- scandium (Fm-3m), spin polarisation off: r2SCAN+rVV10 ρ_calc 3.00 g/cm3, crystal binding energy relative to isolated atoms 4.12 eV per atom, electronic density of states at the Fermi level N(EF) 1.998 per eV per atom; vs expt.: Sc (P63/mmc): density 3 g/cm³ (298 K), cohesive energy 4.03 eV per atom (0 K, sublimation energy)
- Cd2HgPd3 (P4/mmm): PBEsol ρ_calc 12.39 g/cm3, electronic density of states at the Fermi level N(EF) 0.25 per eV per atom
- beta-potassium sulphate: r2SCAN ρ_calc 2.69 g/cm3, decomposition energy ΔEd (compound minus competing phases) -201 meV per atom, crystal binding energy relative to isolated atoms 4.34 eV per atom; vs expt.: density 2.7 g/cm³ (arcanite, calculated from X-ray cell)
- Hf3P2 (P-3m1): r2SCAN ρ_calc 10.35 g/cm3, decomposition energy ΔEd (compound minus competing phases) 253 meV per atom, crystal binding energy relative to isolated atoms 6.23 eV per atom, electronic density of states at the Fermi level N(EF) 0.69 per eV per atom; vs expt.: Hf3P2 (Pnma): density 11.1 g/cm³ (X-ray)
- CuCa (P6_3/mmc): r2SCAN+rVV10 ρ_calc 3.29 g/cm3, decomposition energy ΔEd (compound minus competing phases) 13 meV per atom, crystal binding energy relative to isolated atoms 3.24 eV per atom, electronic density of states at the Fermi level N(EF) 0.50 per eV per atom; vs expt.: CuCa (α, Pnma): density 3.52 g/cm³ (X-ray diffraction)
- tetragonal LiYO2 (I41/amd): PBE ρ_calc 4.08 g/cm3, decomposition energy ΔEd (compound minus competing phases) 27 meV per atom, crystal binding energy relative to isolated atoms 5.92 eV per atom; vs expt.: LiYO2 (phase not stated): density 4.12 g/cm³
- LiSbPoO6 (P312): vdW-DF-cx ρ_calc 6.12 g/cm3, decomposition energy ΔEd (compound minus competing phases) 201 meV per atom
- ZnPb2TeO6 (R-3): r2SCAN ρ_calc 9.07 g/cm3, decomposition energy ΔEd (compound minus competing phases) 33 meV per atom, crystal binding energy relative to isolated atoms 3.94 eV per atom
- Ca4ZrPt2Ag2 (I4/mmm): PBEsol ρ_calc 6.76 g/cm3, electronic density of states at the Fermi level N(EF) 0.59 per eV per atom
- Na2Al2Si3O10·2H2O (Fdd2): r2SCAN ρ_calc 2.26 g/cm3, decomposition energy ΔEd (compound minus competing phases) -10 meV per atom, crystal binding energy relative to isolated atoms 5.40 eV per atom; vs expt.: density 2.2 g/cm³ (natrolite, specific gravity of mineral)
- Ga2Au2Th (I4/mmm): PBEsol ρ_calc 12.70 g/cm3, electronic density of states at the Fermi level N(EF) 0.47 per eV per atom
- Nb4K3RbN8 (P-4): HSE06 ρ_calc 3.82 g/cm3, decomposition energy ΔEd (compound minus competing phases) 8 meV per atom
- LuSBr (Pmmn): r2SCAN+D4 ρ_calc 5.63 g/cm3, decomposition energy ΔEd (compound minus competing phases) -15 meV per atom; vs expt.: density 5.67 g/cm³ (FeOCl type, X-ray density)
- LaYbIn4 (P-6m2): PBE ρ_calc 7.71 g/cm3, decomposition energy ΔEd (compound minus competing phases) 18 meV per atom, crystal binding energy relative to isolated atoms 3.00 eV per atom, electronic density of states at the Fermi level N(EF) 0.51 per eV per atom
- Rh2Si3Te3 (R-3): r2SCAN+rVV10 ρ_calc 6.54 g/cm3, decomposition energy ΔEd (compound minus competing phases) 41 meV per atom, crystal binding energy relative to isolated atoms 4.62 eV per atom
- MgTeCl6 (P-31m): r2SCAN+rVV10 ρ_calc 2.83 g/cm3, decomposition energy ΔEd (compound minus competing phases) 6 meV per atom, crystal binding energy relative to isolated atoms 2.86 eV per atom